Relaxed structures from a DFT study of a free-standing (-111) film of 6 cation layers cut from monoclinic (P21/c) ZrO2; with 2 H2O taken up on each face, doped with 2 Y for Zr and 1 O vacancy per 44 Å² cell

They can include metastable forms, forms that only their symmetry keeps from distorting, and reference structures, such as a clean host or a free molecule. Many lattices were held, and may come from another functional. Learned potentials proposed many of the starting structures, and made any amorphous part.

A film (8 H, 51 O, 2 Y and 22 Zr atoms), relaxed in r2SCAN+rVV10:
83
Lattice="6.7597 0 0 3.2553 6.5656 0 0 0 35.1" pbc="T T F"
H 1.54 0.837 7.001
H 5.004 0.196 7.14
O 4.811 1.14 7.236
H 3.804 1.202 7.199
O 2.202 1.268 7.55
H 1.715 3.43 7.793
O 8.52 4.301 8.226
O 5.557 3.596 8.795
O 0.15 0.047 8.94
Zr 3.63 4.491 9.338
Zr 5.398 1.553 9.437
O 3.427 2.447 9.505
Zr 2.058 0.88 9.613
O 7.266 6.496 9.567
Zr 7.061 4.502 9.912
O 7.361 2.303 10.225
O 5.141 5.446 10.497
O 9.056 4.641 10.824
O 5.19 1.805 11.478
O 2.342 1.121 11.875
O 6.878 4.253 12.051
Zr 7.128 2.025 12.38
O 3.425 6.558 12.601
Zr 5.376 5.674 12.677
Zr 8.862 4.993 12.844
O 4.069 4.081 12.899
Zr 3.868 2.052 13.063
O 7.356 6.401 13.423
O 1.874 2.983 13.605
O 5.821 2.199 13.969
O 5.174 6.042 14.688
O 9.118 5.256 15.052
O 3.634 1.826 15.223
Zr 7.127 6.178 15.579
O 6.928 4.14 15.714
Zr 2.128 3.236 15.825
Zr 5.618 2.57 15.979
O 7.574 1.67 16.1
Zr 3.864 6.201 16.265
O 4.114 3.982 16.579
O 5.383 0.56 16.78
O 5.825 6.33 17.17
O 1.923 3.635 17.828
O 5.867 2.839 18.213
O 3.634 5.974 18.412
Zr 3.886 3.761 18.728
O 3.679 1.726 18.899
Zr 5.636 0.824 19.005
Zr 2.365 0.162 19.18
O 7.579 5.822 19.286
Zr 7.378 3.78 19.417
O 0.854 1.569 19.757
O 5.39 4.704 19.95
O 2.574 3.921 20.302
O 5.44 1.181 21.025
O 2.604 0.433 21.413
O 7.151 3.544 21.574
Zr 7.365 1.342 21.937
O 3.697 5.866 22.104
Zr 5.642 4.962 22.16
Zr 2.376 4.304 22.309
O 4.309 3.384 22.402
Zr 4.162 1.356 22.631
O 7.601 5.712 22.88
O 2.132 2.286 23.16
O 6.103 1.519 23.539
O 5.515 5.093 24.224
O 2.516 4.596 24.472
O 3.843 1.03 24.757
Zr 7.392 5.442 25.019
Zr 2.318 2.499 25.265
Y 5.799 1.931 25.731
O 7.302 3.533 25.698
O 1.134 1.025 25.935
Y 4.109 5.388 25.851
O 3.874 3.195 26.392
O 8.796 6.281 26.567
O 6.155 5.608 26.906
H 6.021 6.523 27.186
H 8.306 6.143 27.385
H 4.935 3.022 27.925
H 6.368 3.537 27.962
O 5.853 2.726 28.099

A film (8 H, 51 O, 2 Y and 22 Zr atoms), relaxed in r2SCAN+rVV10:
83
Lattice="6.7597 0 0 3.2553 6.5656 0 0 0 35.5" pbc="T T F"
H 1.603 0.847 6.991
H 5.066 0.215 7.134
H 3.862 1.218 7.191
O 4.87 1.159 7.228
O 2.264 1.28 7.539
H 1.772 3.462 7.78
O 8.578 4.331 8.214
O 5.617 3.624 8.781
O 0.209 0.072 8.931
Zr 3.689 4.517 9.327
Zr 5.457 1.58 9.425
O 3.486 2.472 9.487
Zr 2.117 0.906 9.603
O 7.328 6.522 9.564
Zr 7.121 4.528 9.901
O 7.42 2.33 10.211
O 5.2 5.471 10.487
O 2.358 4.657 10.815
O 5.247 1.843 11.465
O 2.401 1.152 11.863
O 6.937 4.281 12.04
Zr 7.187 2.053 12.368
O 0.228 0.019 12.575
Zr 5.435 5.704 12.665
Zr 8.919 5.023 12.833
O 4.131 4.112 12.904
Zr 3.926 2.082 13.051
O 7.413 6.432 13.407
O 1.933 3.013 13.593
O 5.882 2.212 13.958
O 5.229 6.1 14.673
O 9.174 5.298 15.037
O 3.691 1.861 15.213
Zr 7.185 6.216 15.566
O 6.981 4.174 15.669
Zr 2.183 3.275 15.813
Zr 5.673 2.612 15.963
O 0.876 1.712 16.115
Zr 3.921 6.238 16.249
O 4.167 4.023 16.557
O 5.44 0.599 16.766
O 5.887 6.335 17.161
O 1.968 3.728 17.806
O 5.919 2.897 18.188
O 3.686 6.024 18.398
Zr 3.942 3.813 18.709
O 3.726 1.769 18.827
Zr 5.689 0.879 18.975
Zr 2.414 0.214 19.163
O 7.646 5.885 19.322
Zr 7.419 3.838 19.397
O 0.903 1.63 19.724
O 5.441 4.759 19.928
O 2.633 3.907 20.287
O 5.477 1.336 20.983
O 2.661 0.514 21.383
O 7.189 3.639 21.56
Zr 7.408 1.427 21.904
O 3.732 5.942 21.959
Zr 5.688 5.06 22.18
Zr 2.416 4.406 22.258
O 4.38 3.487 22.488
Zr 4.199 1.439 22.573
O 7.673 5.808 22.867
O 2.174 2.379 23.087
O 6.17 1.515 23.527
O 5.515 5.464 24.197
O 2.617 4.664 24.409
O 3.816 1.182 24.695
Zr 7.512 5.585 25.033
Zr 2.42 2.695 25.155
O 7.318 3.572 25.399
Y 5.718 2.042 25.669
Y 4.114 5.539 25.843
O 3.944 3.356 26.301
O 8.879 6.487 26.285
O 1.348 1.244 26.366
O 6.205 5.471 26.902
H 1.081 1.607 27.222
H 6.461 6.205 27.468
H 6.413 3.935 27.594
O 6.368 2.983 27.913
H 5.613 2.965 28.509

A film (8 H, 51 O, 2 Y and 22 Zr atoms), relaxed in r2SCAN+rVV10:
83
Lattice="6.7597 0 0 3.2553 6.5656 0 0 0 35.1" pbc="T T F"
H 1.533 0.79 7.004
H 5 0.169 7.161
O 4.799 1.112 7.247
H 3.791 1.167 7.206
O 2.195 1.224 7.551
H 8.448 3.445 7.786
O 8.501 4.309 8.228
O 5.542 3.593 8.798
O 0.132 0.041 8.949
Zr 3.614 4.485 9.343
Zr 5.381 1.548 9.441
O 3.408 2.441 9.494
Zr 2.041 0.874 9.617
O 7.253 6.492 9.589
Zr 7.045 4.497 9.918
O 7.345 2.299 10.226
O 5.124 5.44 10.502
O 9.042 4.624 10.83
O 5.171 1.815 11.48
O 2.325 1.122 11.878
O 6.862 4.251 12.056
Zr 7.111 2.024 12.384
O 3.407 6.556 12.592
Zr 5.359 5.674 12.68
Zr 8.845 4.993 12.849
O 4.054 4.082 12.916
Zr 3.851 2.051 13.066
O 7.338 6.401 13.423
O 1.857 2.982 13.608
O 5.806 2.186 13.973
O 5.155 6.059 14.689
O 9.099 5.262 15.053
O 3.616 1.828 15.227
Zr 7.109 6.182 15.582
O 6.907 4.141 15.699
Zr 2.109 3.24 15.825
Zr 5.599 2.575 15.981
O 7.559 1.676 16.119
Zr 3.846 6.204 16.266
O 4.094 3.987 16.576
O 5.365 0.563 16.783
O 5.809 6.315 17.174
O 1.899 3.667 17.825
O 5.846 2.852 18.21
O 3.613 5.983 18.415
Zr 3.866 3.771 18.726
O 3.656 1.731 18.866
Zr 5.615 0.835 19.004
Zr 2.342 0.177 19.18
O 7.565 5.837 19.319
Zr 7.357 3.79 19.415
O 0.829 1.582 19.749
O 5.37 4.715 19.945
O 2.558 3.892 20.305
O 5.409 1.252 21.018
O 2.58 0.466 21.405
O 7.125 3.566 21.577
Zr 7.336 1.367 21.939
O 3.661 5.885 22.023
Zr 5.616 4.994 22.146
Zr 2.353 4.333 22.302
O 4.297 3.421 22.453
Zr 4.136 1.386 22.622
O 7.581 5.742 22.854
O 2.108 2.31 23.153
O 6.086 1.486 23.556
O 5.465 5.262 24.192
O 2.499 4.658 24.455
O 3.806 1.065 24.751
Zr 7.372 5.489 24.983
Zr 2.297 2.531 25.249
O 7.233 3.557 25.523
Y 5.728 1.988 25.748
Y 4.079 5.447 25.839
O 1.138 1.108 26.087
O 3.873 3.252 26.316
O 8.755 6.318 26.56
O 6.137 5.552 26.918
H 6.007 6.451 27.248
H 8.259 6.156 27.37
H 6.202 3.796 27.837
O 6.219 2.838 28.045
H 7.157 2.619 28.096

A film (8 H, 51 O, 2 Y and 22 Zr atoms), relaxed in r2SCAN+rVV10:
83
Lattice="6.7597 0 0 3.2553 6.5656 0 0 0 35.1" pbc="T T F"
H 1.493 1.024 6.98
H 4.942 0.325 7.085
O 4.769 1.271 7.196
H 3.765 1.352 7.169
O 2.156 1.445 7.534
H 8.467 3.48 7.782
O 8.499 4.362 8.198
O 5.526 3.673 8.767
O 0.128 0.143 8.896
Zr 3.6 4.58 9.309
Zr 5.372 1.635 9.407
O 3.967 0.017 9.482
O 3.404 2.543 9.532
Zr 2.031 0.97 9.587
Zr 7.032 4.593 9.873
O 7.332 2.39 10.21
O 5.112 5.538 10.461
O 9.012 4.791 10.777
O 5.173 1.809 11.454
O 2.311 1.179 11.854
O 6.852 4.334 12.01
Zr 7.096 2.096 12.356
O 0.153 0.077 12.669
Zr 5.349 5.739 12.655
O 4.019 4.143 12.771
Zr 8.835 5.063 12.807
Zr 3.847 2.127 13.026
O 7.33 6.461 13.42
O 1.847 3.059 13.567
O 5.774 2.382 13.921
O 5.172 5.939 14.685
O 9.085 5.267 15.035
O 3.619 1.867 15.173
Zr 7.103 6.205 15.565
Zr 2.106 3.251 15.787
O 7.512 1.675 15.884
O 6.929 4.189 15.901
Zr 5.595 2.585 15.967
Zr 3.835 6.238 16.239
O 4.084 4 16.592
O 5.359 0.586 16.769
O 2.518 0.011 17.11
O 1.96 3.296 17.826
O 5.822 2.747 18.216
O 3.627 5.971 18.363
Zr 3.852 3.703 18.724
O 7.502 5.766 19.031
Zr 2.335 0.171 19.14
Zr 5.631 0.737 19.091
O 3.759 1.705 19.309
Zr 7.385 3.735 19.348
O 0.778 1.559 19.816
O 5.376 4.713 19.876
O 2.513 4.086 20.178
O 5.67 0.379 21.223
O 2.413 0.291 21.328
O 7.097 3.503 21.485
Zr 7.419 1.363 22.028
Zr 5.598 4.859 22.004
O 4.253 3.478 22.19
Y 2.276 4.515 22.317
Y 4.047 1.32 22.627
O 2.083 2.33 23.192
O 4.139 5.985 23.199
O 7.071 5.562 23.317
O 6.054 1.73 23.548
O 2.359 4.615 24.573
O 3.863 1.119 24.984
Zr 3.984 5.703 25.261
Zr 2.432 2.661 25.364
O 4.472 3.629 25.434
Zr 7.465 5.611 25.352
O 1.086 1.135 25.54
Zr 5.869 2.041 25.546
O 7.224 3.584 25.827
O 9.064 6.469 26.252
O 5.719 5.659 26.587
H 5.709 4.757 26.944
O 2.798 2.79 27.425
O 5.197 2.165 27.736
H 4.185 2.428 27.736
H 2.119 2.502 28.04
H 5.255 1.283 28.12

A film (8 H, 51 O, 2 Y and 22 Zr atoms), relaxed in r2SCAN+rVV10:
83
Lattice="6.7597 0 0 3.2553 6.5656 0 0 0 35.1" pbc="T T F"
H 1.506 0.983 7.016
H 4.954 0.289 7.121
O 4.78 1.234 7.234
H 3.775 1.314 7.207
O 2.17 1.404 7.571
H 1.718 3.444 7.82
O 8.51 4.327 8.236
O 5.538 3.638 8.806
O 0.139 0.106 8.934
Zr 3.612 4.543 9.348
Zr 5.383 1.599 9.444
O 7.234 6.546 9.522
Zr 2.042 0.934 9.625
O 3.415 2.506 9.567
Zr 7.044 4.557 9.911
O 7.343 2.353 10.247
O 5.123 5.501 10.499
O 9.024 4.753 10.817
O 5.185 1.774 11.491
O 2.323 1.143 11.891
O 6.864 4.297 12.048
Zr 7.108 2.059 12.393
O 0.165 0.041 12.706
Zr 5.362 5.703 12.692
O 4.031 4.107 12.81
Zr 8.847 5.026 12.846
Zr 3.859 2.091 13.064
O 7.343 6.425 13.458
O 1.859 3.022 13.605
O 5.787 2.345 13.959
O 5.185 5.904 14.722
O 9.098 5.231 15.073
O 3.632 1.832 15.211
Zr 7.116 6.17 15.603
Zr 2.12 3.216 15.825
O 7.525 1.64 15.922
O 6.942 4.154 15.939
Zr 5.609 2.55 16.004
Zr 3.85 6.203 16.277
O 4.099 3.966 16.631
O 5.373 0.551 16.807
O 5.787 6.543 17.148
O 1.973 3.26 17.863
O 5.836 2.71 18.253
O 3.642 5.94 18.401
Zr 3.866 3.669 18.763
Zr 5.644 0.703 19.127
O 7.516 5.734 19.064
Zr 2.349 0.137 19.179
O 3.773 1.672 19.346
Zr 7.398 3.704 19.383
O 0.791 1.525 19.858
O 5.392 4.68 19.911
O 2.524 4.061 20.208
O 5.681 0.342 21.265
O 2.434 0.253 21.369
O 7.116 3.479 21.519
Zr 5.607 4.82 22.045
Zr 0.673 1.329 22.061
O 4.256 3.441 22.201
Y 2.289 4.488 22.347
Y 4.07 1.286 22.669
O 2.106 2.294 23.227
O 4.122 5.949 23.211
O 7.055 5.522 23.39
O 6.076 1.746 23.569
O 2.361 4.575 24.606
O 3.907 1.103 25.024
Zr 3.994 5.657 25.273
Zr 2.459 2.623 25.373
O 4.522 3.636 25.4
Zr 7.469 5.553 25.421
O 1.089 1.104 25.515
Zr 5.898 2.005 25.581
O 7.276 3.545 25.924
O 9.075 6.444 26.268
O 5.721 5.745 26.653
H 2.437 0.093 26.988
O 2.851 2.4 27.426
H 4.36 2.411 27.826
O 5.378 2.431 27.795
H 5.599 3.371 27.85
H 2.154 2.441 28.084

A film (8 H, 51 O, 2 Y and 22 Zr atoms), relaxed in r2SCAN+rVV10:
83
Lattice="6.7597 0 0 3.2553 6.5656 0 0 0 35.4" pbc="T T F"
H 1.542 0.996 7.012
H 4.992 0.303 7.118
O 4.817 1.248 7.23
H 3.812 1.327 7.202
O 2.205 1.418 7.566
H 1.752 3.463 7.813
O 8.545 4.344 8.23
O 5.573 3.654 8.8
O 0.174 0.123 8.929
Zr 3.647 4.56 9.341
Zr 5.418 1.616 9.439
O 7.27 6.563 9.519
Zr 2.077 0.951 9.619
O 3.45 2.523 9.56
Zr 7.079 4.574 9.906
O 7.378 2.37 10.242
O 5.158 5.518 10.493
O 9.059 4.767 10.811
O 5.219 1.793 11.486
O 2.357 1.161 11.886
O 6.898 4.315 12.042
Zr 7.141 2.078 12.388
O 0.198 0.058 12.697
Zr 5.395 5.72 12.687
O 4.065 4.124 12.807
Zr 8.881 5.044 12.84
Zr 3.892 2.108 13.059
O 7.376 6.442 13.452
O 1.892 3.04 13.599
O 5.82 2.36 13.954
O 5.216 5.926 14.716
O 9.13 5.25 15.067
O 3.663 1.85 15.205
Zr 7.148 6.188 15.597
Zr 2.152 3.235 15.818
O 7.557 1.659 15.919
O 6.974 4.172 15.93
Zr 5.64 2.568 15.999
Zr 3.88 6.222 16.271
O 4.129 3.984 16.623
O 5.403 0.569 16.801
O 5.818 6.558 17.142
O 2.003 3.282 17.856
O 5.866 2.73 18.247
O 3.671 5.956 18.395
Zr 3.896 3.687 18.755
Zr 5.675 0.721 19.124
O 7.546 5.751 19.065
Zr 2.378 0.156 19.173
O 3.802 1.69 19.336
Zr 7.429 3.719 19.378
O 0.822 1.543 19.848
O 5.421 4.696 19.906
O 2.557 4.071 20.208
O 5.71 0.369 21.258
O 2.457 0.274 21.361
O 7.141 3.487 21.515
Zr 5.638 4.839 22.03
Zr 0.701 1.347 22.062
O 4.294 3.457 22.217
Y 2.317 4.489 22.349
Y 4.094 1.302 22.666
O 2.129 2.304 23.23
O 4.162 5.962 23.214
O 7.102 5.538 23.354
O 6.104 1.736 23.587
O 2.386 4.58 24.604
O 3.916 1.098 25.012
Zr 4.015 5.683 25.271
Zr 2.479 2.633 25.405
Zr 7.503 5.59 25.386
O 4.497 3.609 25.472
O 1.128 1.111 25.559
Zr 5.915 2.007 25.595
O 7.271 3.559 25.908
O 9.105 6.453 26.25
O 5.741 5.63 26.597
H 5.724 4.701 26.875
O 2.887 2.55 27.468
O 5.327 2.198 27.822
H 4.29 2.364 27.801
H 2.314 1.97 27.979
H 5.724 2.863 28.388

A film (8 H, 51 O, 2 Y and 22 Zr atoms), relaxed in r2SCAN+rVV10:
83
Lattice="6.7597 0 0 3.2553 6.5656 0 0 0 34.9" pbc="T T F"
H 1.619 0.774 6.992
H 5.088 0.161 7.152
O 4.885 1.104 7.237
H 3.877 1.156 7.195
O 2.281 1.208 7.538
H 1.77 3.443 7.774
O 8.583 4.306 8.217
O 5.625 3.588 8.789
O 0.214 0.035 8.941
Zr 3.696 4.48 9.333
Zr 5.464 1.543 9.43
O 3.491 2.434 9.48
Zr 2.124 0.868 9.606
O 7.337 6.487 9.583
Zr 7.127 4.492 9.91
O 7.428 2.294 10.214
O 5.207 5.434 10.493
O 2.366 4.614 10.822
O 5.254 1.814 11.47
O 2.407 1.119 11.869
O 6.945 4.245 12.048
Zr 7.195 2.019 12.373
O 3.489 6.55 12.577
Zr 5.441 5.669 12.673
Zr 8.927 4.99 12.841
O 4.138 4.077 12.915
Zr 3.935 2.044 13.056
O 7.419 6.396 13.412
O 1.94 2.977 13.604
O 5.891 2.172 13.964
O 5.235 6.067 14.68
O 9.178 5.264 15.044
O 3.698 1.821 15.218
Zr 7.187 6.178 15.579
O 6.99 4.134 15.679
Zr 2.193 3.238 15.809
Zr 5.679 2.572 15.969
O 0.888 1.677 16.127
Zr 3.926 6.201 16.262
O 4.172 3.985 16.55
O 5.445 0.56 16.781
O 5.892 6.284 17.174
O 1.988 3.702 17.821
O 5.922 2.853 18.182
O 3.68 5.986 18.405
Zr 3.954 3.768 18.711
O 3.72 1.721 18.801
Zr 5.683 0.84 18.997
Zr 2.396 0.187 19.179
Zr 7.433 3.78 19.369
O 7.669 5.839 19.381
O 0.869 1.594 19.719
O 5.449 4.709 19.862
O 2.764 3.866 20.388
O 5.353 1.36 21.026
O 2.618 0.456 21.372
O 7.258 3.664 21.481
Y 7.391 1.475 22.041
Y 5.627 4.931 22.146
O 3.614 5.849 22.178
Zr 2.231 4.485 22.283
Zr 4.083 1.273 22.572
O 2.52 2.582 23.042
O 7.599 5.844 23.028
O 5.666 2.401 23.424
O 5.453 5.338 24.281
O 2.504 4.653 24.527
O 3.83 1.153 24.798
O 0.898 1.115 24.954
Zr 7.365 5.597 25.204
Zr 2.374 2.649 25.301
Zr 5.734 2.054 25.486
O 7.228 3.598 25.602
Zr 4.047 5.638 25.607
O 4.212 3.475 26.061
O 5.687 0.021 26.201
O 5.834 5.888 26.803
H 2.572 0.23 27.191
O 2.164 1.981 27.313
O 6.308 2.323 27.748
H 7.302 2.193 27.753
H 2.821 2.354 27.908
H 6.192 3.277 27.864

A film (8 H, 51 O, 2 Y and 22 Zr atoms), relaxed in r2SCAN+rVV10:
83
Lattice="6.7597 0 0 3.2553 6.5656 0 0 0 35.1" pbc="T T F"
H 1.555 1.046 7.017
H 4.97 0.317 7.066
O 4.813 1.262 7.199
H 3.806 1.353 7.192
O 2.217 1.462 7.577
H 1.791 3.403 7.824
O 8.571 4.294 8.227
O 5.579 3.627 8.784
O 0.202 0.101 8.902
Zr 3.662 4.537 9.337
Zr 5.435 1.582 9.406
O 7.265 6.536 9.444
Zr 2.097 0.924 9.625
O 3.474 2.503 9.611
Zr 7.089 4.554 9.884
O 7.384 2.347 10.223
O 5.172 5.494 10.498
O 9.057 4.814 10.781
O 5.251 1.631 11.464
O 2.363 1.112 11.896
O 6.911 4.279 12.011
Zr 7.139 2.035 12.36
O 4.045 4.06 12.724
Zr 5.4 5.648 12.722
O 0.25 0.018 12.788
Zr 8.883 5.045 12.811
Zr 3.946 2.042 13.036
O 7.329 6.375 13.48
O 1.887 3.034 13.586
O 5.848 2.369 13.881
O 5.254 5.551 14.826
O 9.123 5.24 14.985
O 3.628 1.766 15.159
Zr 2.137 3.171 15.644
Zr 7.164 6.132 15.675
O 0.878 1.607 16.008
Y 5.598 2.668 16.068
Zr 3.837 6.171 16.317
O 7.285 4.185 16.454
O 5.389 0.508 16.833
O 3.684 3.932 16.847
O 5.758 6.338 17.208
O 5.735 2.815 18.339
O 3.6 5.992 18.47
O 3.491 1.844 18.891
Zr 3.968 3.842 18.934
Zr 5.581 0.845 19.077
Zr 2.324 0.231 19.238
O 7.52 5.948 19.311
Y 7.298 3.809 19.501
O 0.797 1.544 19.861
O 5.345 4.798 20.087
O 2.575 3.997 20.345
O 5.363 1.298 21.086
O 2.583 0.472 21.481
O 7.124 3.617 21.728
Zr 7.337 1.4 22.019
O 3.629 5.942 22.194
Zr 5.616 5.038 22.27
Zr 2.331 4.342 22.411
O 4.279 3.47 22.485
Zr 4.082 1.431 22.701
O 7.595 5.783 23.042
O 2.119 2.323 23.211
O 6.017 1.637 23.606
O 5.412 5.39 24.275
O 2.566 4.576 24.581
O 3.852 1.154 24.872
Zr 7.407 5.523 25.179
Zr 2.393 2.575 25.47
O 7.197 3.527 25.508
O 1.022 1.01 25.587
Zr 5.813 1.904 25.647
Zr 4.073 5.531 25.757
O 4.299 3.413 26.145
O 8.911 6.421 26.299
O 5.945 5.718 26.867
H 2.739 0.022 27.302
O 2.242 2.207 27.535
O 6.397 2.327 27.843
H 7.405 2.269 27.881
H 6.198 3.269 27.937
H 2.903 2.64 28.083

A film (8 H, 51 O, 2 Y and 22 Zr atoms), relaxed in r2SCAN+rVV10:
83
Lattice="6.7597 0 0 3.2553 6.5656 0 0 0 35" pbc="T T F"
H 4.991 0.324 7.046
H 1.616 1.119 7.011
O 4.86 1.272 7.186
H 3.854 1.386 7.191
O 2.27 1.52 7.59
H 1.865 3.356 7.864
O 8.633 4.254 8.262
O 5.619 3.596 8.793
O 0.268 0.078 8.894
Zr 5.501 1.551 9.398
Zr 3.708 4.507 9.376
O 7.299 6.512 9.398
Zr 2.146 0.897 9.625
O 3.528 2.487 9.701
Zr 7.139 4.529 9.891
O 7.438 2.331 10.229
O 5.23 5.464 10.502
O 9.087 4.879 10.807
O 5.34 1.529 11.44
O 2.348 1.036 11.865
O 6.964 4.23 12.025
Zr 7.192 1.986 12.394
O 4.076 4.058 12.637
Zr 5.468 5.602 12.729
Zr 8.906 4.983 12.843
Zr 3.958 2.042 12.926
O 3.59 6.537 13.134
O 7.401 6.452 13.38
O 1.97 2.986 13.54
O 5.829 2.353 13.813
O 5.585 5.228 14.785
O 3.676 1.793 15.094
O 8.758 5.05 15.113
Zr 7.187 6.363 15.588
Zr 2.274 3.138 15.835
O 0.89 1.777 15.924
Y 5.645 2.707 15.965
Y 3.87 6.156 16.157
O 4.005 3.949 16.67
O 5.39 0.62 16.781
O 5.909 6.325 17.138
O 8.499 3.733 17.739
O 5.823 2.913 18.277
O 3.633 6.035 18.441
O 3.608 1.791 18.822
Zr 3.838 3.837 18.771
Zr 5.612 0.881 18.991
Zr 2.327 0.225 19.17
O 7.545 5.9 19.333
Zr 7.319 3.853 19.424
O 0.823 1.639 19.769
O 5.346 4.77 19.961
O 2.515 3.945 20.304
O 5.379 1.299 21.008
O 2.569 0.485 21.378
O 7.101 3.632 21.592
Zr 7.332 1.417 21.923
O 3.621 5.95 22.072
Zr 5.595 5.043 22.155
Zr 2.317 4.359 22.324
O 4.271 3.481 22.407
Zr 4.078 1.445 22.602
O 7.577 5.787 22.942
O 2.102 2.341 23.116
O 6.012 1.648 23.512
O 5.393 5.415 24.17
O 2.553 4.594 24.492
O 3.84 1.171 24.77
Zr 7.391 5.54 25.081
Zr 2.382 2.592 25.376
O 7.183 3.543 25.405
O 1.013 1.029 25.501
Zr 5.801 1.921 25.552
Zr 4.063 5.549 25.658
O 4.29 3.429 26.046
O 8.896 6.441 26.198
O 5.935 5.73 26.772
H 2.73 0.032 27.209
O 2.23 2.237 27.443
O 6.384 2.351 27.747
H 7.392 2.295 27.788
H 6.184 3.293 27.838
H 2.892 2.671 27.989

A film (8 H, 51 O, 2 Y and 22 Zr atoms), relaxed in r2SCAN+rVV10:
83
Lattice="6.7597 0 0 3.2553 6.5656 0 0 0 35.2" pbc="T T F"
H 1.585 1.064 7.021
H 5.005 0.342 7.075
O 4.844 1.287 7.208
H 3.837 1.376 7.198
O 2.247 1.482 7.58
H 1.818 3.438 7.825
O 8.6 4.328 8.23
O 5.61 3.657 8.791
O 0.231 0.13 8.909
Zr 3.691 4.567 9.342
Zr 5.465 1.613 9.413
O 4.042 0 9.458
Zr 2.126 0.954 9.629
O 3.502 2.532 9.608
Zr 7.119 4.584 9.891
O 7.414 2.377 10.229
O 5.201 5.524 10.503
O 9.088 4.832 10.788
O 5.277 1.675 11.469
O 2.395 1.143 11.902
O 6.939 4.31 12.018
Zr 7.166 2.065 12.367
O 4.082 4.093 12.735
Zr 5.428 5.684 12.72
O 0.273 0.048 12.768
Zr 8.916 5.073 12.819
Zr 3.974 2.078 13.043
O 7.364 6.403 13.484
O 1.918 3.058 13.585
O 5.88 2.39 13.899
O 5.259 5.635 14.824
O 9.185 5.258 14.989
O 3.653 1.806 15.155
Zr 2.147 3.196 15.643
Zr 7.194 6.168 15.661
O 0.9 1.638 16.049
Y 5.62 2.679 16.086
O 7.244 4.215 16.314
Zr 3.884 6.195 16.328
O 5.435 0.515 16.808
O 3.679 3.908 16.9
O 5.807 6.434 17.216
O 5.806 2.968 18.43
O 3.717 5.936 18.504
O 3.475 1.825 18.994
Zr 3.915 3.806 18.975
Y 5.573 0.778 19.104
Zr 2.31 0.19 19.264
O 7.393 5.704 19.292
Zr 7.151 3.775 19.766
O 0.84 1.628 19.971
O 5.274 4.714 20.248
O 2.415 4.012 20.371
O 5.356 1.219 21.265
O 2.541 0.406 21.584
O 7.05 3.585 21.815
Zr 7.287 1.335 22.115
O 3.582 5.891 22.336
Zr 5.542 5.02 22.407
O 4.208 3.427 22.55
Zr 2.289 4.291 22.513
Zr 4.057 1.38 22.797
O 7.541 5.714 23.159
O 2.059 2.293 23.301
O 5.981 1.633 23.73
O 5.359 5.325 24.408
O 2.522 4.527 24.685
O 3.806 1.102 24.974
Zr 7.359 5.471 25.296
Zr 2.346 2.52 25.571
O 7.158 3.48 25.641
O 0.973 0.956 25.687
Zr 5.766 1.856 25.76
Zr 4.019 5.48 25.889
O 4.247 3.361 26.262
O 8.863 6.369 26.414
O 5.895 5.677 26.987
H 5.941 6.552 27.413
O 2.206 2.127 27.636
H 7.368 2.2 27.993
O 6.361 2.264 27.962
H 6.17 3.208 28.061
H 2.872 2.559 28.179
